{"formula": "bare Mo(110)", "case": "band of the antisymmetric deformation of CH3 bonded to C (2 modes per cell) at the reacting site after the step Pt(MeCp)Me3 → Pt(MeCp)Me2* + Me*, 1.1 nm² cell", "xc": "r2SCAN+rVV10", "remark": "not checked against measurements; other bonds also changed, which the equation doesn't show; the product may have lower forms", "IR intensity per cell with the field normal to the surface [km/mol]": 1.7}
{"formula": "amorphous mixed oxide of indium, gallium and zinc in the atomic proportions 3:1:2", "case": "In atom (with a share of the trapped electrons; neighbours O at 2.10, 2.14, 2.21 and 2.22 Å; nearest metal Zn at 3.10 Å; 1.92 Å from the defect) at an O vacancy (charge 0; the missing O was bonded to 3 In; nearest metals In at 1.9 Å, In at 1.9 Å, In at 2.3 Å, Zn at 3.5 Å and Zn at 3.5 Å)", "xc": "r2SCAN", "remark": "a learned potential made the glass", "Δns in the atomic sphere relative to the same atom without the defect": 0.07}
{"formula": "wurtzite AlN", "sg": "P63mc", "case": "Cd on Al's site, charge 0, spin 1/2, about C3v symmetry, nucleus: N with 4 Al at 1.89 Å, 2.87 Å from the atom with the most spin, mean of 3 alike", "xc": "HSE06", "¹⁴N Fermi contact hyperfine constant [MHz]": 2.82, "dipolar hyperfine coupling T of ¹⁴N (A∥ = A_iso + 2T) [MHz]": 2.52, "¹⁴N quadrupole coupling constant e²qQ/h [MHz]": 0.16, "electric field gradient asymmetry parameter": 0.54, "∫(ρ↑ − ρ↓) dV over the atom's Voronoi cell [electrons]": 0.044, "s-projected spin magnetization within the atom's PAW sphere [electrons]": 0.002}
{"formula": "gas-phase dissociative electron attachment e⁻ + BCl2(OSiMe3) → BCl(OSiMe3)⁻ (as loosely held pieces) + Cl", "xc": "CCSD(T)//ωB97X-D3(BJ)", "remark": "not checked against measurements", "thermochemical reaction threshold ΔE(0 K) [eV]": 3.80}
{"formula": "3C-SiC", "sg": "F-43m, cubic", "case": "Si-site W, charge q = 0, 2S = 2", "xc": "HSE06", "remark": "from a small supercell, whose images affect the defect strongly", "onsite force constant Φii of the tungsten atom along any direction [eV/Å²]": 23.1}
{"formula": "zinc-blende GaP", "sg": "F-43m", "case": "P on Ga's site, charge -1, spin 1/2, about C3v symmetry, nucleus: Ga with 4 P at 2.35 to 2.37 Å, 3.99 Å from the atom with the most spin, mean of 6 alike", "xc": "HSE06", "remark": "the isotropic part lacks core polarization", "A_iso(⁶⁹Ga) [MHz]": -14.1, "dipolar hyperfine coupling T(⁶⁹Ga) (A∥ = A_iso + 2T) [MHz]": 1.13}
{"formula": "AbBcBbA BcCaCcB → AbBcBbA CaAbAaC interlayer slide in parallel bilayer WGe2N4", "case": "site order: bottom to top, uppercase = anion", "xc": "r2SCAN+rVV10", "remark": "not checked against measurements", "single-layer 2D elastic constant C11 [N/m]": 497.8, "single-layer 2D elastic constant C12 [N/m]": 153.9}
{"formula": "TiAl", "sg": "P4/mmm", "case": "free-standing 1.16 nm thick (111) film, indices of the four-atom cell, 5 atomic layers, 300 K, current along [11-2]", "xc": "PBEsol on rescaled r2SCAN geometries", "remark": "not checked against measurements", "width-normalised ballistic conductance for a chemical potential shift of -0.2 eV [G₀/nm]": 8.06, "width-normalised ballistic conductance for a chemical potential shift of -0.1 eV [G₀/nm]": 7.80, "width-normalised ballistic conductance for a chemical potential shift of +0.1 eV [G₀/nm]": 7.19, "width-normalised ballistic conductance for a chemical potential shift of +0.2 eV [G₀/nm]": 7.54}